HfZrO4 [Pc], Rh on Hf's site, net spin 1 μB at charge 0 and 0 μB at charge -1 / HISS (remark: such values missed their lab check) / vertical photoluminescence energy for electron capture at charge 0 3.24 eV / vertical optical ionization energy, electron to the conduction band, initial charge state -1 5.18 eV
m-zirconium dioxide, Ag dopant on a Zr site (Ag_Zr), net spin 1 μB at charge -2 and 0 μB at charge -3 / DD-r²SCAN (remark: such values missed their lab check) / vertical photoluminescence energy for electron capture at charge -2 1.56 eV / vertical optical ionization energy, electron to the conduction band, initial charge state -3 3.97 eV
monoclinic hafnia, defect pair of a Ta dopant on a Hf site and a Ba dopant on a Hf site (Ta_Hf–Ba_Hf), net spin 1 μB at charge -2 and 2 μB at charge -3 / DFT-HSE06 (remark: the spin is unsure; the pair isn't bound at some charges; the host also self-traps holes; such energies were too low in their lab check) / vertical emission energy for radiative hole capture at charge state -3 4.83 eV
BN (boron nitride) [F4̄3m], Mg dopant on a B site (Mg_B), net spin 1 μB at charge 0 and 0 μB at charge -1 / DFT-r2SCAN (remark: depends on the cell's size; such energies were too low in their lab check) / vertical photoluminescence energy for electron capture at charge 0 4.36 eV / vertical optical ionization energy, electron to the conduction band, initial charge state -1 4.83 eV / vertical emission energy for radiative hole capture at charge state -1 0.17 eV / vertical photoionisation energy for hole release from charge state 0 0.63 eV
alpha-aluminum oxide [R3̄c], interstitial Fe atom (Feᵢ), net spin 3 μB at charge +1 and 2 μB at charge 0 / HISS (remark: such values missed their lab check) / vertical photoluminescence energy for electron capture at charge +1 0.52 eV / vertical optical ionization energy, electron to the conduction band, initial charge state 0 3.13 eV / vertical emission energy for radiative hole capture at charge state 0 6.32 eV / vertical photoionisation energy for hole release from charge state +1 8.92 eV
low quartz (silica), defect pair of the Si vacancy and a P dopant on a Si site (V_Si–P_Si), net spin 2 μB at charge +1 and 1 μB at charge 0 / HISS (remark: such values missed their lab check) / vertical photoluminescence energy for electron capture at charge +1 1.21 eV / vertical optical ionization energy, electron to the conduction band, initial charge state 0 8.41 eV / vertical emission energy for radiative hole capture at charge state 0 0.56 eV / vertical photoionisation energy for hole release from charge state +1 7.77 eV
rutile germania [P4₂/mnm], Fe dopant on a Ge site (Fe_Ge), net spin 4 μB at charge 0 and 5 μB at charge -1, in a metastable form at charge 0 / DFT-r2SCAN (remark: a lower electronic state was found; such energies were too low in their lab check) / vertical photoluminescence energy for electron capture at charge 0 0.65 eV / vertical photoionisation energy for hole release from charge state 0 1.85 eV
β-silicon nitride, defect pair of an interstitial H atom and a Si-on-N antisite defect (Hᵢ–Si_N), on the N site with 3 Si neighbours at a mean 1.74 Å, net spin 1 μB at charge -1 and 0 μB at charge -2, in a metastable form at charge -2 / DFT-r2SCAN (remark: one charge is never the lowest (negative U); the pair isn't bound at some charges; such energies were too low in their lab check) / vertical photoluminescence energy for electron capture at charge -1 0.18 eV / vertical optical ionization energy, electron to the conduction band, initial charge state -2 2.27 eV / vertical emission energy for radiative hole capture at charge state -2 2.72 eV / vertical photoionisation energy for hole release from charge state -1 4.81 eV
GaN (gallium nitride), defect pair of an interstitial F atom and a Sc dopant on a Ga site (Fᵢ–Sc_Ga), net spin 1 μB at charge 0 and 0 μB at charge -1 / HISS (remark: one charge is never the lowest (negative U); such values missed their lab check) / vertical photoluminescence energy for electron capture at charge 0 1.01 eV / vertical photoionisation energy for hole release from charge state 0 3.04 eV
zinc-blende GaP [F-43m], P on Ga's site, net spin 0 μB at charge +2 and 1 μB at charge +1 / DFT-HSE06 (remark: such energies were too low in their lab check) / vertical photoluminescence energy for electron capture at charge +2 0.86 eV / vertical optical ionization energy, electron to the conduction band, initial charge state +1 1.66 eV / vertical emission energy for radiative hole capture at charge state +1 0.59 eV / vertical photoionisation energy for hole release from charge state +2 1.40 eV
cubic scandia [Ia3̄], Sc vacancy (V_Sc), on the Sc site with 6 O neighbours at a mean 2.12 Å, net spin 1 μB at charge +2 and 0 μB at charge +1 / HISS (remark: the same atoms are lower as another defect; the spin is unsure; may be a broken-symmetry spin state; such values missed their lab check) / vertical photoluminescence energy for electron capture at charge +2 3.93 eV / vertical photoionisation energy for hole release from charge state +2 2.72 eV
4H-silicon carbide, defect pair of a C interstitial and a S dopant on a C site (Cᵢ–S_C), on the quasi-cubic site of C, net spin 1 μB at charge +3 and 0 μB at charge +2, in a metastable form at charge +2 / DD-r²SCAN (remark: the pair isn't bound at some charges; such values missed their lab check) / vertical photoluminescence energy for electron capture at charge +3 1.94 eV / vertical optical ionization energy, electron to the conduction band, initial charge state +2 3.49 eV / vertical photoionisation energy for hole release from charge state +3 1.56 eV
cubic Y2O3 [Ia-3], Bi on Y's site, on the Y site with 6 O neighbours at a mean 2.28 Å, net spin 1 μB at charge -1 and 0 μB at charge -2, in a metastable form at charge -1 / DFT-r2SCAN (remark: one charge is never the lowest (negative U); the host also self-traps holes; such energies were too low in their lab check) / vertical emission energy for radiative hole capture at charge state -2 2.67 eV
cubic BAs [F-43m], Sc on B's site, net spin 1 μB at charge +1 and 0 μB at charge 0 / HISS (remark: it has rearranged away from the named sites; such values missed their lab check) / vertical photoluminescence energy for electron capture at charge +1 1.38 eV / vertical photoionisation energy for hole release from charge state +1 0.77 eV
β-Ga2O3 [C2/m], Mo on Ga's site, on the Ga site with 6 O neighbours at a mean 2.00 Å, net spin 2 μB at charge +1 and 3 μB at charge 0 / DFT-HSE06 (remark: such energies were too low in their lab check) / vertical photoluminescence energy for electron capture at charge +1 0.06 eV / vertical optical ionization energy, electron to the conduction band, initial charge state 0 2.05 eV
rutile (titanium dioxide), Co dopant on a Ti site (Co_Ti), net spin 3 μB at charge +2 and 2 μB at charge +1 / HISS (remark: the same atoms are lower as another defect; one charge is never the lowest (negative U); depends on the cell's size; such values missed their lab check) / vertical photoluminescence energy for electron capture at charge +2 1.75 eV
CdTe (cadmium telluride), Ti dopant on a Cd site (Ti_Cd), net spin 1 μB at charge +1 and 2 μB at charge 0 / DD-r²SCAN (remark: such values missed their lab check) / vertical photoluminescence energy for electron capture at charge +1 0.74 eV / vertical optical ionization energy, electron to the conduction band, initial charge state 0 1.26 eV / vertical emission energy for radiative hole capture at charge state 0 0.54 eV / vertical photoionisation energy for hole release from charge state +1 1.06 eV
c-indium(III) oxide, Ca dopant on an In site (Ca_In), on the In site with 6 O neighbours at a mean 2.18 Å, net spin 1 μB at charge 0 and 0 μB at charge -1 / HISS (remark: the same atoms are lower as another defect; such values missed their lab check) / vertical photoluminescence energy for electron capture at charge 0 0.97 eV
HfSiO4 [I41/amd], N on O's site, net spin 2 μB at charge +3 and 1 μB at charge +2, in a metastable form at charge +2 / DFT-HSE06 (remark: one charge is never the lowest (negative U); the same atoms are lower as another defect; the spin is unsure; such energies were too low in their lab check) / vertical photoluminescence energy for electron capture at charge +3 3.66 eV / vertical photoionisation energy for hole release from charge state +3 3.58 eV
GaAs (gallium arsenide), defect pair of the As vacancy and a Si dopant on an As site (V_As–Si_As), net spin 0 μB at charge +2 and 1 μB at charge +1 / DFT-r2SCAN (remark: one charge is never the lowest (negative U); such energies were too low in their lab check) / vertical photoluminescence energy for electron capture at charge +2 0.45 eV / vertical photoionisation energy for hole release from charge state +2 0.51 eV
wurtzite AlN [P63mc], Al on N's site, net spin 1 μB at charge -1 and 0 μB at charge -2 / HISS (remark: such values missed their lab check) / vertical photoluminescence energy for electron capture at charge -1 0.66 eV / vertical optical ionization energy, electron to the conduction band, initial charge state -2 2.09 eV / vertical emission energy for radiative hole capture at charge state -2 4.53 eV / vertical photoionisation energy for hole release from charge state -1 5.95 eV
Si (silicon), defect pair of an interstitial Cu atom and substitutional Zn (Cuᵢ–Zn_Si), net spin 1 μB at charge 0 and 0 μB at charge -1 / HISS (remark: such values missed their lab check) / vertical photoluminescence energy for electron capture at charge 0 0.75 eV / vertical optical ionization energy, electron to the conduction band, initial charge state -1 1.06 eV / vertical emission energy for radiative hole capture at charge state -1 0.36 eV / vertical photoionisation energy for hole release from charge state 0 0.67 eV
A-type lanthana, Cr dopant on a La site (Cr_La), net spin 2 μB at charge +1 and 3 μB at charge 0 / DFT-r2SCAN (remark: such energies were too low in their lab check) / vertical photoluminescence energy for electron capture at charge +1 0.39 eV / vertical optical ionization energy, electron to the conduction band, initial charge state 0 3.19 eV
CuAu-I ordered InGaAs₂, As-on-Ga antisite defect (As_Ga), net spin 1 μB at charge +1 and 0 μB at charge 0 / HISS (remark: such values missed their lab check) / vertical photoluminescence energy for electron capture at charge +1 0.06 eV / vertical optical ionization energy, electron to the conduction band, initial charge state 0 0.33 eV / vertical emission energy for radiative hole capture at charge state 0 0.61 eV / vertical photoionisation energy for hole release from charge state +1 0.88 eV
rutile SnO2 [P42/mnm], interstitial O, net spin 1 μB at charge +1 and 0 μB at charge 0 / DFT-r2SCAN (remark: one charge would lose its carrier to a band; such energies were too low in their lab check) / vertical photoluminescence energy for electron capture at charge +1 0.31 eV / vertical photoionisation energy for hole release from charge state +1 1.47 eV
MgO [Fm-3m], vacancy of Mg, net spin 2 μB at charge 0 and 1 μB at charge -1 / DD-r²SCAN (remark: such values missed their lab check) / vertical photoluminescence energy for electron capture at charge 0 5.07 eV / vertical optical ionization energy, electron to the conduction band, initial charge state -1 8.18 eV / vertical emission energy for radiative hole capture at charge state -1 0.44 eV / vertical photoionisation energy for hole release from charge state 0 3.56 eV
rhombohedral LaAlO3 [R-3c], Cr on Al's site, net spin 2 μB at charge +1 and 3 μB at charge 0 / HISS (remark: such values missed their lab check) / vertical photoluminescence energy for electron capture at charge +1 3.47 eV / vertical optical ionization energy, electron to the conduction band, initial charge state 0 5.63 eV / vertical emission energy for radiative hole capture at charge state 0 0.53 eV / vertical photoionisation energy for hole release from charge state +1 2.69 eV
wurtzite ZnO [P63mc], Cu on Zn's site, net spin 2 μB at charge +1 and 1 μB at charge 0 / DD-r²SCAN (remark: such values missed their lab check) / vertical photoluminescence energy for electron capture at charge +1 1.96 eV / vertical photoionisation energy for hole release from charge state +1 1.39 eV
C [Fd-3m], Si on C's site next to interstitial H, net spin 1 μB at charge 0 and 0 μB at charge -1, in a metastable form at charge -1 / HISS (remark: the pair isn't bound at some charges; such values missed their lab check) / vertical photoluminescence energy for electron capture at charge 0 1.55 eV / vertical optical ionization energy, electron to the conduction band, initial charge state -1 1.91 eV / vertical emission energy for radiative hole capture at charge state -1 4.11 eV / vertical photoionisation energy for hole release from charge state 0 4.47 eV
tetragonal SrTiO3 [I4/mcm], Co on Ti's site, net spin 1 μB at charge 0 and 2 μB at charge -1, in a metastable form at charge -1 / DFT-r2SCAN (remark: the spin is unsure; a lower electronic state was found; depends on the cell's size; may include a distortion of the host itself; such energies were too low in their lab check) / vertical photoluminescence energy for electron capture at charge 0 0.17 eV / vertical optical ionization energy, electron to the conduction band, initial charge state -1 2.05 eV / vertical emission energy for radiative hole capture at charge state -1 0.25 eV / vertical photoionisation energy for hole release from charge state 0 2.13 eV
zinc-blende ZnS, Cr dopant on a Zn site (Cr_Zn), net spin 3 μB at charge +1 and 4 μB at charge 0 / DFT-r2SCAN (remark: such energies were too low in their lab check) / vertical photoluminescence energy for electron capture at charge +1 1.53 eV / vertical optical ionization energy, electron to the conduction band, initial charge state 0 2.30 eV / vertical emission energy for radiative hole capture at charge state 0 0.41 eV / vertical photoionisation energy for hole release from charge state +1 1.18 eV